Within r²SCAN, rhombohedral TlPtF6 (R-3, rhombohedral) is found to have a pressure coefficient of the band gap dE_g/dP of -189 meV/GPa, a calculated slope of Eg versus the natural logarithm of volume of 3.32 eV, a calculated hydrostatic deformation potential of the lowest direct gap (dE/d ln V) of 1.44 eV and a bulk modulus of 17.6 GPa. hexagonal SrPdAs (P-6m2, hexagonal) was studied in r²SCAN, where its occupation n_4d per Pd atom equals 9.4, its EF-referenced center of mass of the occupied Pd 4d partial DOS equals -2.82 eV, its occupation n_4s per As atom equals 1.7, its EF-referenced center of mass of the occupied As 4s partial DOS equals -10.76 eV, its occupation n_4p per As atom equals 4.2 and its EF-referenced center of mass of the occupied As 4p partial DOS equals -2.48 eV. tetragonal Fe2Pt9In (P4/mmm, tetragonal) was studied in r²SCAN, where its modulus of rigidity (G) equals 81.5 GPa, its modulus of elasticity equals 219 GPa, its Poisson's ratio equals 0.35, its D_calc equals 18.1 g cm⁻³, its bulk modulus equals 237 GPa and its universal anisotropy index (5G_V/GR + KV/KR − 6) equals 0.28. Within r2SCAN+U, orthorhombic BaLuCo4O7 (Pna2_1, orthorhombic) is found to have a VBM offset between the two spin channels of 0.07 eV and a CBM offset between the two spin channels of 1.78 eV. Within HSE06, orthorhombic LaN (Pmmn, orthorhombic) is found to have a calculated min. direct gap of 0.95 eV and a calculated band gap with SOC of 0.83 eV. monoclinic Sb2OSeS (C2/m, monoclinic) was studied in GW (G0W0 from r2SCAN), where its calculated min. direct gap equals 1.85 eV, its VBM quasiparticle weight Z equals 0.77, its quasiparticle weight at the conduction band minimum equals 0.79, its calculated band gap with SOC equals 1.79 eV and its calculated Eg^dir (with SOC) equals 1.79 eV. Within r2SCAN+rVV10, C26H36Cd2N2S6 (P-1) is found to have an energy above the ground-state hull of 146 meV/atom, a cohesive energy of 4.46 eV/atom and a D_calc of 1.66 g cm⁻³. KHgScF6 (P-31c) was studied in r²SCAN, where its cell volume per atom equals 17.6 Å^3/atom. monoclinic RbTl2In3Br6 (C2/m, monoclinic) was studied in r2SCAN+rVV10, where its calculated Eg^dir (with SOC) equals 2.00 eV. tetragonal LaCe2GeN5 (I4/mcm, tetragonal) was studied in r²SCAN, where its energy spacing of the two uppermost valence bands equals 0.22 eV. monoclinic MnCr2Se3S (Cm, monoclinic) was studied in r²SCAN, where its largest sphere-integrated spin magnetic moment equals 4.20 μ_B. Within r²SCAN, orthorhombic Sc6RhCu5 (Cmmm, orthorhombic) is found to have an ε2^inter(0.5 eV) of 78, an ε2^inter(0.75 eV) of 27, an ε2^inter(1 eV) of 14, an ε2^inter(1.25 eV) of 11, an ε2^inter(1.5 eV) of 9.2 and an ε2^inter(2 eV) of 6.9. Within r²SCAN, monoclinic SrZn2Sn2 (P2_1/m, monoclinic) is found to have a N(EF) of 0.18 per eV per atom. cubic ordered Sr0.5Ca0.5Sn2 (F-43m, cubic) was studied in r²SCAN, where its enthalpy of formation equals -0.40 eV/atom. Within HSE06, AgAuBr4 (C2/c) is found to have a calculated min. direct gap of 1.19 eV, a calculated band gap with SOC of 1.21 eV and a calculated Eg^dir (with SOC) of 1.21 eV. Within r²SCAN, tetragonal TiTa3Mo4 (P4/mmm, tetragonal) is found to have a first-neighbor distance r(Ta–Mo) of 2.77 Å and a first-neighbor distance r(Ti–Mo) of 2.77 Å.